DFT results

Within r²SCAN+rVV10, a two-dimensional crystal of B<sub>2</sub>CSe (space group R3m) (1 layer) (remark: doubtful) is found to have an ionisation energy of 4.30 eV.
Within r2SCAN, the (11-20) surface of InAlPSb (space group R3m) (6.4 Å film) is found to have an ionisation energy of 5.31 eV.
The (11-20) surface plane of wurtzite tin monocarbide (7.1 Å film, hydrogen-capped) was studied in HSE06@PBE, where its ionisation energy equals 5.25 eV.
Within r²SCAN+D3(BJ), the (11-20) surface plane of InAl<sub>2</sub>N<sub>2</sub>As (space group P3m1) (3.5 Å film) is found to have an ionisation energy of 5.74 eV.
A two-dimensional crystal of 2H-tungsten(IV) telluride (space group P6<sub>3</sub>/mmc) (2 layers) was studied in LDA, where its ionisation energy equals 4.74 eV.
Within PBEsol, the (0001) surface of β-Ge3N4 (space group P63/m) (7.7 Å film) is found to have an ionisation energy of 6.00 eV.
A two-dimensional crystal of Al<sub>2</sub>TeSe was studied in LDA (remark: doubtful), where its ionisation energy equals 5.20 eV.
The (11-20) surface of CuPt-ordered Ga2AsSb (space group R3m) (8.5 Å film) was studied in LDA, where its ionisation energy equals 4.84 eV.
The (11-20) surface plane of GaAlB<sub>2</sub>N<sub>4</sub> (space group P3m1) (4.3 Å film) was studied in HSE06@PBE, where its ionisation energy equals 5.87 eV.
Within LDA, the (11-20) surface of MgCd3Te4 (space group R3m) (9.2 Å film) is found to have an ionisation energy of 5.54 eV.
Li<sub>C</sub> in a sheet of carbon (1.39% Li) was studied in r2SCAN (remark: doubtful), where its ionisation energy equals 3.88 eV.
Within PBE, the (11-20) surface plane of HgZnSe<sub>2</sub> (space group P3m1) (6.2 Å film) is found to have an ionisation energy of 5.71 eV.